Simulation summary

With optB88-vdW on rev-vdW-DF2 geometries, we obtain for an ordered monolayer of the carboxylic acid C13H10O2 (R-COOH → RCOO* + ½ H2, R = biphenyl-4-yl) on bare Ni(111) substrate (4.81 molecules per square nanometre, with 2 in the computational cell) (remark: not checked against measurements; uncertain by about 0.2 μB) a change in spin moment of the ferromagnetic slab upon adsorption of 0.2 μB per molecule.